First-principles data

Within DFT-r2SCAN, Ru (Fm$\bar{3}$m) (under uniaxial compression along [100], all other stress components relaxed) (remark: run without spin, though a magnetic state lies lower at the highest stress; past the first instability in r2SCAN) is found to have an elastic strain energy per atom under a compressive strain of 16% of 436.5 meV per atom.

ZrSi$_{2}$ (Cmcm) (C49 structure, axes c < a < b, in shear on (010) along [100], other stresses relaxed) was studied in DFT-r2SCAN, where its elastic strain energy per atom at a shear strain of 1.4% equals 1.2 meV per atom, its elastic strain energy per atom at a shear strain of 3.5% equals 7.4 meV per atom, its elastic strain energy per atom at a shear strain of 7% equals 29.0 meV per atom, its elastic strain energy per atom at a shear strain of 10.5% equals 63.4 meV per atom, its elastic strain energy per atom at a shear strain of 14% equals 108.5 meV per atom and its elastic strain energy per atom at a shear strain of 17.5% equals 162.0 meV per atom.

Within DFT-r2SCAN, an ordered alloy with B on 1 of 8 Al sites in AlN (P63mc) (wurtzite structure, neutral Al7BN8 cell of symmetry P3m1, in tension along [0001], other stresses relaxed) (remark: the structure may change to another form before the highest stress) is found to have a stored elastic energy at 11.6% elongation of 118.3 meV per atom, a stored elastic energy at 12.8% elongation of 136.3 meV per atom, a stored elastic energy at 13.4% elongation of 145.7 meV per atom, a stored elastic energy at 13.8% elongation of 150.5 meV per atom and a stored elastic energy at 14.1% elongation of 156.0 meV per atom.

Within DFT-r2SCAN, W$_{5}$Si$_{3}$ (I4/mcm) (W$_{5}$Si$_{3}$-type phase, under pure shear stress on (010) along [001]) is found to have an elastic strain energy per atom at a shear strain of 21% of 198.7 meV per atom, an elastic strain energy per atom at a shear strain of 22.6% of 223.8 meV per atom, an elastic strain energy per atom at a shear strain of 24.5% of 253.3 meV per atom and an elastic strain energy per atom at a shear strain of 28% of 306.9 meV per atom.

Within DFT-r2SCAN, ZrN (Fm$\bar{3}$m) (tensile loading in the [211] direction, uniaxial stress state) is found to have a stored elastic energy at 15% elongation of 233.6 meV per atom, a stored elastic energy at 16% elongation of 258.3 meV per atom, a stored elastic energy at 17.5% elongation of 295.1 meV per atom and a stored elastic energy at 20% elongation of 354.6 meV per atom.